Simulation summary

HSE06 on r2SCAN geometries predicts that interstitial O at the Frank partial of interstitial type in silicon (space group Fd-3m) (Burgers vector 1/3⟨111⟩, line along ⟨110⟩, fault plane (111), core structure: 5/7 ring, with every atom fourfold, one defect per 15.4 Å of line) (remark: the same calculation in r2SCAN missed its lab check) has a dislocation binding energy for a Fermi level 0.19 eV above the valence band maximum, positive if attractive of 1.40 eV and a dislocation binding energy for a Fermi level 0.8 eV above the valence band maximum, positive if attractive of 1.40 eV.